Simulation summary

Calculations on the strontium niobium titanium oxide Sr<sub>2</sub>NbTiO<sub>6</sub> (space group P4/mmm) (under 16 GPa pressure) with GGA-PBEsol yield a density of electronic states g(E) within roughly 0.2 eV on either side of the Fermi level of 0.172 states/eV per atom. Calculations on the tin silicide SnSi<sub>2</sub> (space group I4/mmm) ((110) biaxial strain, ε<sub>∥</sub> = -2.25%, ε<sub>⊥</sub> = 0) with AM05 yield a density of electronic states g(E) within roughly 0.2 eV on either side of the Fermi level of 0.450 states/eV per atom and an average band velocity magnitude at E<sub>F</sub> of 13.02 10⁵ m/s. Calculations on Cd<sub>3</sub>B<sub>2</sub>Pb<sub>3</sub>C<sub>2</sub> (space group P-6m2) (under 16 GPa pressure) with revPBE yield a density of electronic states g(E) within roughly 0.2 eV on either side of the Fermi level of 0.317 states/eV per atom. With r²SCAN, we obtain for the palladium platinum silicide PdPt<sub>3</sub>Si<sub>4</sub> (space group Amm2) (uniaxial strain ε = +2% along [010]) a density of electronic states g(E) within roughly 0.2 eV on either side of the Fermi level of 0.125 states/eV per atom. Calculations on the lanthanum vanadium sulfide LaVS<sub>4</sub> (space group P2/m) (at the lattice parameters of LaVSe<sub>4</sub>) with r²SCAN+D3(BJ)-ATM yield a density of electronic states g(E) within roughly 0.2 eV on either side of the Fermi level of 0.084 states/eV per atom, a spin polarization P close to the Fermi level of 97.32 % and a highest spin moment of any atom of 1.688 μB. Calculations on InAl (space group Pm-3m) (on the lattice of InSn) with PBEsol+SOC yield a density of electronic states g(E) within roughly 0.2 eV on either side of the Fermi level of 0.510 states/eV per atom and an average band velocity magnitude at E<sub>F</sub> of 12.99 10⁵ m/s. Calculations on WNb<sub>3</sub> intermetallic (space group P2/m) with PBE+SOC yield a density of electronic states g(E) within roughly 0.2 eV on either side of the Fermi level of 1.046 states/eV per atom and an average band velocity magnitude at E<sub>F</sub> of 4.714 10⁵ m/s. With PBE+U, we obtain for the tungsten titanium oxide WTiO<sub>4</sub> (space group Cmmm) (sheared by +1.12% between the [100] and [010] axes) a density of electronic states g(E) within roughly 0.2 eV on either side of the Fermi level of 0.653 states/eV per atom, an E(ε) − E(0) of 0.199 meV/atom and a shearing stress (τ) of 0.498 GPa.